First-principles data

Ga3PAs2, film, in (010) orientation,, about 10 Å thick ({10-10} on the underlying hexagonal axes) by DFT (PBEsol) => computed band-gap energy 0.96 eV
Hf2Ge (P-62m), Ti substituting for Hf (11-fold site), 1 in 18 by DFT (PBEsol) => substitution energy 0.39 eV
KNa2P (#225), (110) surface, 5.1 Å film by HSE06 hybrid DFT => computed direct gap E_g,dir 0.591 eV
LaIrIn4 (#51), (001) surface, 7.4 Å film by HSE06 hybrid DFT => density of states within about 0.2 eV of the Fermi energy 0.546 states/eV per atom
MoCoSi (#216), (110) surface, 5.8 Å film by DFT (PBEsol) => density of states within about 0.2 eV of the Fermi energy 0.619 states/eV per atom, highest spin magnetic moment among all atomic sites 0.000 Bohr magnetons
PtPd3Te8 (#164), indium replacing palladium (site 2 of 2), 1 in 9 by AM05 => density of states within about 0.4 eV of the Fermi energy 0.451 states/eV per atom
Rh4Ni (#71) by DFT (PBEsol) => E_form 0.03 eV/atom
FeCo2 (C2/m) by HISS => net spin moment 2.27 μB per atom